DFT results

Mo(PF3)6(g) + 4 SiHCl3(g) → MoSi2(s) + 2 SiCl4(g) + 6 PF3(g) + 4 HCl(g)
functional: ωB97M(2) with measured sublimation enthalpies and rev-vdW-DF2's formation energy of the solid
remark: the same calculation in ωB97M-V missed its lab check
reaction enthalpy at 298 K: 4.50 eV

monoclinic ZrO2 (P2_1/c, #14), substitutional Cr on the Zr site (Cr_Zr), charge -2, spin 2, about C1 symmetry, nucleus: Cr with 4 O at 1.98 to 2.12 Å, part of the defect and with the most spin
functional: PBEsol on HSE06 geometries
atomic spin population (Voronoi partitioning): 3.578 electrons

amorphous In-Ga oxide (In:Ga = 2:1), O atom (bonded to 2 In and 1 Ga at 1.83 to 2.26 Å), defect-free, quenched sample 7
functional: r²SCAN
remark: such values missed their lab check; a learned potential made the glass
¹⁷O quadrupole coupling constant (C_Q): 4.05 MHz
η_Q: 0.73

fluorinated monoclinic HfO2(-111) with a surface F density of 18.3 × 10¹⁴ cm⁻², Si atom (bonded to 4 F) of intact adsorbed SiF4, adsorbed at a surface density of 0.76 × 10¹⁴ per cm²
functional: PBEsol ΔSCF on r²SCAN+rVV10 geometries
remark: its lab check passed, but had no case like this; the surface is metastable, as it has a lower form
E_B(Si 2p3/2) (adsorbate-free surface E_vac = 0, calibrated to one experimental line): 111.22 eV

cation-codoped polar orthorhombic Hf0.5Zr0.5O2 containing Y (9.38% of cation sites) and V (9.38% of cation sites), fully relaxed, one Hf13Zr13Y3V3O64 special quasirandom structure (SQS), single-domain, x_1 along the long axis and x_3 along P, with P referenced to fluorite
functional: LDA
remark: not checked against measurements
elastic constant C44: 67 GPa
elastic constant C55: 48 GPa
elastic constant C66: 78 GPa

β-Si3N4(0001) surface terminated with 6.0 NH2 and 6.0 NH per nm², band of the symmetric N-H stretch of NH2 bonded to Hf (the lower in wavenumber of 2 such; one mode per cell) at the reacting site before the step N-HfCl(NH2)2* + NH3 → N-Hf(NH2)3* + HCl (earlier: HfCl4 binds at N-H and loses Cl as HCl, then NH3 replaces the grafted group's Cl with NH2, releasing HCl (twice)), cell area 1.5 nm²
functional: PBEsol
average interatomic distance in the bonds that stretch: 1.029 Å

reaction Me-amd* → CH3NC(CH3)NCH2* + H* on Al-terminated NiAl(100), Me-amd: N,N'-dimethylacetamidinate
functional: RPBE//rev-vdW-DF2
barrier height from the adsorbed reactant to the transition state: 0.75 eV

aqueous [Pt(C2O4)(OH)2(H2O)2], octahedral, singlet, ligand bound by 2 carboxyl O; ligand, in any protonation state: oxalate
functional: ωB97M-V/SMD//B3LYP-D4 with no outer waters
intrinsic atomic orbital partial charge on platinum: 1.74 e
IAO charge of oxalate: -1.26 e
average IAO charge per hydroxide ligand: -0.47 e
IAO group charge averaged over the water ligands: 0.23 e
IAO partial charge of the most positively charged hydrogen atom: 0.457 e

amorphous In-Ga-Zn-O (In:Ga:Zn = 2:1:1), O atom (bonded to 3 In and 1 Ga; 3.68 Å from the defect) at an O vacancy holding one H (charge -1; as H on metal; the missing O was bonded to 3 In and 1 Zn; nearest metals Zn at 1.7 Å, In at 1.9 Å, In at 2.0 Å, In at 2.4 Å and Ga at 3.7 Å)
functional: r²SCAN
remark: such values missed their lab check; a learned potential made the glass; it may ionize in a larger cell; metals trap two of the electrons, and in HSE06 such forms are almost never as stable as charge +1
¹⁷O quadrupole coupling constant (C_Q): -1.84 MHz
η_Q: 0.31

SiH3SiH2/Si-terminated NbSi2(10-12) with an I precoverage of 5.2 nm⁻², surface cell area 1.53 nm²
functional: rev-vdW-DF2
remark: the layer rearranges into a higher form than its reference, and a lower one may exist
sum of net atomic Bader charges over the adsorbate: -0.12 e
ΔWF on adsorption: 0.10 eV
highest harmonic vibrational frequency of the adsorbate: 2167 1/cm

InGaZnO4 (P2/m, #10), pair made of a vacant Zn site and substitutional Sn on the In site (Va_Zn–Sn_In), cation-ordered model, 6-fold O-coordinated In site, mean neighbour distance 2.19 Å, spin moment 1 μB at charge 0 and 0 μB at charge -1
functional: HSE06
remark: one charge is never the lowest (negative U); such values missed their lab check
PL FWHM (0 K, electron capture, initial charge 0): 0.49 eV

O vacancy close to the SiO2/Al0.25Ga0.75N interface for the two polar orientations of Al0.25Ga0.75N, SiO2/Al0.25Ga0.75N interface #2 (N-polar, (000-1)), 4.7 Å on the amorphous SiO2 side, bonded to 2 Si, E_F at the valence-band top of Al0.25Ga0.75N, O2 molecules as reference
functional: r²SCAN
remark: one site in one model; not checked against measurements
formation energy (q = 0): 5.43 eV

BH2 adsorbed on (CH3)3CN-precovered Mo(321) with 3.0 (CH3)3CN per nm², surface cell area 1.67 nm²
functional: rev-vdW-DF2
remark: this method missed its lab check on clean surfaces; the layer rearranges into a lower form than its reference; the search may have missed a lower arrangement of the layer; the clean surface's cell may differ in width
ΔΔE_ads vs. clean surface (positive = weaker binding): -0.21 eV

N on O's site with added H near the interface of amorphous HfO2 on amorphous InGa3Zn2O8, 2.3 Å into the amorphous InGa3Zn2O8 from interface 1
functional: HISS
remark: one site in one model; a metastable level in HSE06; the glass itself may hold the carrier; the passivant doesn't stay bonded at the defect; includes a wider rearrangement of the stack; its depth differs with its charge; the same calculation in HSE06 missed its lab check
+5/+4 CTL referenced to the VBM of amorphous InGa3Zn2O8: 2.92 eV

surface reaction CH3NH2* → CH3* + NH2* on θ-phase CuAl2(101) (Al/Cu termination)
functional: optB88-vdW//rev-vdW-DF2
remark: not checked against measurements
Δ_rE for separately adsorbed species: -0.72 eV

amorphous In-Ga-Zn oxide (In:Ga:Zn = 2:3:1), O atom (bonded to 2 Ga and 1 Zn; 3.14 Å from the defect) at an O vacancy (charge +2; the missing O was bonded to 2 In and 2 Ga; nearest metals Ga at 2.4 Å, In at 2.5 Å, Ga at 2.6 Å, In at 2.9 Å and In at 3.6 Å)
functional: LAK on r²SCAN geometries
remark: such values missed their lab check; a learned potential made the glass
¹⁷O quadrupole coupling constant (C_Q): 6.69 MHz

buckled-dimer Si0.5Ge0.5(100)p(2×2) surface without adsorbates, N atom (in C2H6N; bonded to 2 C, and to Si of the surface) of reacted Sn(NMe2)4 (split into C6H18N3Sn (on Ge and Si) and C2H6N (on Si)), adsorbed at a surface density of 0.82 × 10¹⁴ per cm²
functional: r²SCAN ΔSCF on r²SCAN+rVV10 geometries
remark: not checked against measurements; one random arrangement of the alloy; other products may be lower
N 1s binding energy shift with respect to N bound to 2 C and one Sn in gas-phase TDMASn: -0.15 eV
N 1s core-level shift in the initial-state approximation, referenced to N bonded to 2 C and Sn in gaseous tetrakis(dimethylamino)tin: 1.32 eV
screening contribution to the N 1s binding-energy shift relative to N bonded to 2 C and Sn in tetrakis(dimethylamido)tin vapour: -1.47 eV

hydrolysis of the Si–Ge bond in the SiGe cluster model SiH2(GeH3)-GeH3 by H2O in aqueous solution, direct path (no adduct), 1 extra explicit water, pure water
functional: LC-ωPBE-D3(BJ)/SMD//B3LYP-D4
remark: this method missed its lab check; the change with temperature is unreliable; ωB97M-V's barriers for Ge and SiGe are far above those from measured etch rates
log10 of the Eyring rate constant per bond (s⁻¹) in pure water at 80 °C: -11.7
log10 of the Eyring rate constant per bond (s⁻¹) in pure water at 160 °C: -8.3

NH3(ads) → NH2(ads) + H(ads) on acetylacetonate-covered Ru(10-15) (1.8 ligands/nm²), 1.69 nm² cell, acac: acetylacetonate
functional: harmonic transition-state theory on rev-vdW-DF2
remark: this method missed its lab check on clean surfaces' barriers; any barrier to entering the layer is left out
log10(reaction probability per collision from the gas) at 300 °C, site blocking by the layer ignored: 0.0

HCOOH(ads) → COOH(ads) + H(ads) on acetylacetonate-covered Ir(111) (1.9 ligands/nm²), 1.61 nm² cell, acac: acetylacetonate
functional: harmonic transition-state theory on optB88-vdW//rev-vdW-DF2
remark: the same calculation in rev-vdW-DF2 missed its lab check on clean surfaces' barriers; any barrier to entering the layer is left out
log10(reaction probability per collision from the gas) at 300 °C, site blocking by the layer ignored: -2.6

the aqueous cleavage of the Si-Ge bond of Si(OH)-Ge at a corner of a ten-atom cage cut from silicon and capped with H, as on a (111) face, with Si elsewhere (a cluster model of SiGe) by water, 3 further explicit waters, in pure water, direct path with no adduct
functional: LC-ωPBE-D3(BJ)/SMD//B3LYP-D4
remark: this method missed its lab check; the change with temperature is unreliable; ωB97M-V's barriers for Ge and SiGe are far above those from measured etch rates
log10 of the Eyring rate constant per bond (s⁻¹) in pure water at 80 °C: -1.9
log10 of the Eyring rate constant per bond (s⁻¹) in pure water at 160 °C: -0.8

pseudomorphic Si0.5Ge0.5 on Si(001), Ge atom (bonded to 4 Si at 2.39 to 2.40 Å; 3.9 Å from the defect's centre; 0.7 Å into the Si0.5Ge0.5 from the interface) at a Si vacancy (charge 0; 3.5 Å into the Si0.5Ge0.5 from the interface) in a stack
functional: r²SCAN ΔSCF on HSE06 geometries
remark: atoms' shifts narrowly missed their lab check; one small model of the interface
Ge 2p binding energy shift referenced to the average in the interior of defect-free Si0.5Ge0.5: -0.11 eV

amorphous In-Ga-Zn oxide (In:Ga:Zn = 1:4:1), O atom (neighbours Ga at 1.90 Å (which has 4 O), Ga at 1.91 Å (5 O), In at 2.18 Å (5 O)), defect-free, quenched sample 5, 1 eV broadening, energy scale calibrated to ZnO's measured peak
functional: r²SCAN with half a core hole
remark: such values missed their lab check; a learned potential made the glass
O K-edge absorption onset at a cross section of 0.25 Mb: 532.05 eV
O K-edge XAS centroid (528–548 eV): 538.83 eV
O K-edge NEXAFS peak position (1st of 2): 534.8 eV
hν at the 2nd of 2 O K-edge absorption maxima: 540.5 eV

AlN, substitutional Sb on the N site (Sb_N), charge +1, spin 1/2, about C3v symmetry, nucleus: Al with 4 N at 1.88 to 1.90 Å, 3.56 Å from the atom with the most spin, mean of 6 alike
functional: HSE06
remark: the isotropic part lacks core polarization
smallest-magnitude principal value of the ²⁷Al hyperfine tensor: -1.79 MHz
principal ²⁷Al hyperfine coupling of second-largest magnitude: -2.52 MHz
principal ²⁷Al hyperfine coupling of largest magnitude: -2.68 MHz

2H-MoSe2 (P6_3/mmc, #194), substitutional Ir on the Mo site (Ir_Mo)
functional: DD-RSH-CAM
remark: a further charge may be stable
highest stable charge state: 1 e

amorphous In-Ga-Zn-O (In:Ga:Zn = 4:1:1), O atom (bonded to 1 In and 2 Zn; 3.16 Å from the defect) at an O vacancy holding one H (charge +1; as H on metal; the missing O was bonded to 2 In, 1 Ga and 1 Zn; nearest metals Ga at 1.9 Å, In at 2.3 Å, Zn at 2.5 Å, In at 2.7 Å and In at 3.9 Å)
functional: HSE06 on r²SCAN geometries
remark: such values missed their lab check; a learned potential made the glass
¹⁷O quadrupole coupling constant (C_Q): 4.88 MHz

amorphous In-Ga-Zn-O (In:Ga:Zn = 3:2:1), Ga atom (bonded to 4 O; 3.26 Å from the defect) at an O vacancy holding one H (charge +1; as H on metal; the missing O was bonded to 4 In; nearest metals In at 2.0 Å, In at 2.2 Å, In at 2.2 Å, In at 2.3 Å and Ga at 3.3 Å)
functional: LAK on r²SCAN geometries
remark: such values missed their lab check; a learned potential made the glass
⁷¹Ga QCC (C_Q): -18.7 MHz

a-InGaO (In:Ga = 1:1), O atom (bonded to 3 In and 1 Ga at 2.08 to 2.25 Å), quenched structure 6, no defects
functional: r²SCAN
remark: such values missed their lab check; a learned potential made the glass; the sign means little, as η is near 1
¹⁷O quadrupole coupling constant (C_Q): -1.57 MHz
η_Q: 0.96

near-interface As dangling bond with two As-Ga back bonds in Al2O3/As-terminated GaAs(001), 0.7 Å into the GaAs from interface 1, the upper As-terminated (001) face of GaAs against Al2O3, total charge 0, reaction: among the atoms of As• + NH3, a step that breaks As-As, Al-N and N-H and forms As-N, As-H and Al-N
functional: r²SCAN + harmonic transition-state theory
remark: one path at one site in one model; a more direct path may be much lower; only H's modes are counted; no tunnelling; not checked against measurements
forward H/D kinetic isotope effect at 125 °C: 6.4
forward H/D kinetic isotope effect at 400 °C: 3.0
reverse-rate isotope ratio, H over D, at T = 125 °C: 2.3
reverse-rate isotope ratio, H over D, at T = 400 °C: 1.8

a-GaZnO (Ga:Zn = 2:1), O atom (bonded to 3 Ga; 3.25 Å from the defect) at an O vacancy holding one H (charge +1; as H on metal; the missing O was bonded to 2 Ga and 1 Zn; nearest metals Ga at 1.6 Å, Zn at 1.9 Å, Ga at 2.1 Å, Zn at 3.4 Å and Zn at 3.7 Å)
functional: r²SCAN
remark: such values missed their lab check; a learned potential made the glass
¹⁷O quadrupole coupling constant (C_Q): 3.71 MHz
η_Q: 0.76

MoF6 on the bare In2O3(111) surface, bixbyite structure, associative (non-dissociative) adsorption at 0.56 nm⁻²
functional: ωB97M-V//r²SCAN+rVV10
remark: not checked against measurements; partly dissociated, with a bond stretched by over 18%; at best metastable, as a reacted form is lower in r2SCAN+rVV10; a bond of the surface opens
adsorption energy E_ads (negative = exothermic): -2.21 eV

aqueous cleavage of the Si-N bond of Si(SiH3)3-NHSiH3 (a cluster model of silicon-rich nitride) by acid hydrolysis with H3O⁺, microsolvated by 3 extra waters, 1 mol/L etchant, associative route
functional: PBE0-D3(BJ)/SMD//B3LYP-D4
remark: this method missed its lab check; rough, as its top isn't a saddle; ωB97M-V's Si-N barriers are far below those from measured etch rates
largest free energy barrier at 25 °C measured from the reactants or any preceding minimum: 46.1 kJ/mol
log₁₀(k_TST/s⁻¹) per bond (25 °C, [etchant] = 1 M): 4.7